Simulation summary

| Compound | Space group | Functional | Calculated band gap [eV] |
|---|---|---|---|
| Ag5Cu | P-3m1 | HSE06 hybrid DFT | 0.00 |